Calculated properties

SiO2, (0001) film, roughly 7 Å in thickness, outermost O sites occupied by S | PBEsol+D3(BJ) | valence band maximum below the vacuum level: 7.13 eV
Ga3AlN3P [Cm], (010) surface, 6.7 Å film | HSE06 hybrid DFT | valence band maximum below the vacuum level: 5.94 eV